## α-cristobalite SiO2(101) surface with 4.9 single silanol groups per nm², C atom (in C3H9O4Si; bonded to 3 H and O) of the adsorbed product of the step O-SiHMe(OEt)* + O3 → O-SiH(OEt)(OOOMe)* (earlier: SiHMe(OEt)2 binds at O-H and loses OEt as EtOH), coverage = 0.61/nm2
r²SCAN ΔSCF on r²SCAN+rVV10 geometries results
remark: not checked against measurements; the product may have lower forms
core-level C 1s binding-energy shift (relative to C bonded to 3 H and Si in gaseous SiHMe(OEt)2): 1.88 eV
initial-state part of the C 1s shift (relative to C bonded to 3 H and Si in gaseous SiHMe(OEt)2): 2.24 eV
final-state (screening) part of the C 1s shift (relative to C bonded to 3 H and Si in gaseous SiHMe(OEt)2): -0.36 eV